First-principles data

With r2SCAN, against HSE06's band edges, we obtain for Ag_{i} in orthorhombic zinc silicon nitride (space group Pna21, #33) a defect's donor level, below the conduction-band bottom of 0.41 eV, a defect's acceptor level, above the valence-band top of 4.44 eV and a defect's deepest level, from the nearer band edge of 0.68 eV.

Calculations on tetragonal Cu7Ga8Se16 (space group P-4, #81) with r2SCAN+rVV10 yield a formation energy of -0.57 eV/atom.

With r2SCAN+rVV10, we obtain for trigonal LiBi4S7 (space group P-3m1, #164) a bulk modulus of 36 GPa.

With r2SCAN, we obtain for monoclinic TaWB2 (space group P21/m, #11) a formation energy of -0.62 eV/atom.

Calculations on the (012) surface of MgNi2O4 (space group Pmma) (on: anion) with r2SCAN+U yield an adsorption energy of H on an anion of -2.10 eV.

Calculations on CaCdMn11Al7Si11O44(AsO4) (space group P1) with r2SCAN+U (remark: the magnetic order is undecided) yield a magnetic moment of 0.06 μB/atom.

Calculations on the (221) surface plane of orthorhombic Li2Te·2H2O (space group Cmmm, #65) with r2SCAN+rVV10 yield a surface energy of 0.42 J/m2.

With r2SCAN+rVV10, we obtain for Hg4Zn3BeSe8 (space group C2) a density of 6.93 g/cm³, an energy above competing phases of 26 meV/atom and a cohesive energy of 2.62 eV/atom.

With r2SCAN+rVV10, averaged at 300 K, we obtain for zircon-type holmium arsenate a mean hole mass of 2.96 mₑ.

Calculations on trigonal Hf2NbC3 (space group P-3m1, #164) with r2SCAN yield a density of 11.17 g/cm³, an energy above competing phases of 0 meV/atom, a cohesive energy of 7.95 eV/atom and a states at Fermi level of 0.25 per eV per atom.

With PBEsol, we obtain for monoclinic LiRh6In5 (space group C2/m, #12) a formation energy of -0.43 eV/atom.

With r2SCAN, we obtain for the (121) surface of YAlO3 (space group Pnma) a surface energy of 1.66 J/m2.

With r2SCAN, we obtain for Sc3Ni2Ga9 (space group Immm) a mean energy of a set of vacancies of 0.56 eV.

Calculations on tetragonal CsMg4P3 (space group P4/mmm, #123) with r2SCAN+rVV10 yield a formation energy of -0.81 eV/atom.

With r2SCAN, we obtain for the (110) surface plane of cubic NiCuZn2 (space group Fm-3m, #225) (slab: large) an adsorption energy of H by r2SCAN of -0.39 eV, an adsorption energy of CH3 by r2SCAN of 0.86 eV and an adsorption energy of H less that of CH3 by r2SCAN of -1.24 eV.

Calculations on Ni2Pt3 (space group R-3m) with r2SCAN yield a density of 16.85 g/cm³, an energy above competing phases of 7 meV/atom, a cohesive energy of 5.40 eV/atom and a states at Fermi level of 0.46 per eV per atom.

Calculations on the (0001) surface plane of hexagonal Ga3W2S7 (space group P-6, #174) (against: water) with r2SCAN+rVV10 yield a semilocal ionisation energy of 5.47 eV and a semilocal electron affinity of 3.94 eV.

Calculations on FePd6Cu (space group Fm-3m) with r2SCAN yield a volume of 14.3 Å³/atom.

Calculations on the (0001) surface of AuHf4Te8 (space group P-3m1) with r2SCAN yield a work function of 4.39 eV.

With r2SCAN+rVV10, we obtain for tetragonal Th2O2TeS (space group P4/nmm, #129) a volume of 20.5 Å³/atom.

Calculations on Ho2MgGeO6 (space group Pmc21) with HSE06, of the electrons alone, at long wavelengths yield a birefringence of 0.050 and a refractive index of 1.868.

With the study of a defect in DD-RSH-CAM (with r2SCAN's lattice and size correction), we obtain for interstitial H in LiCa3SbO6 (space group R-3c) a formation energy of interstitial H⁺ at the valence-band top, from H2 gas, by DD-RSH-CAM of -3.18 eV.

Calculations on the (001) surface plane of tetragonal Ta2Ge3 (space group I4/mmm, #139) with the study of adsorption in HSE06 (starting from r2SCAN's structures) yield an adsorption energy of H by HSE06 of 0.35 eV, an adsorption energy of Cl by HSE06 of -0.52 eV and an adsorption energy of H less that of Cl by HSE06 of 0.88 eV.

With r2SCAN, we obtain for the (0001) surface plane of rhombohedral Ir5Ge3 (space group R-3m, #166) a surface energy of 1.71 J/m2.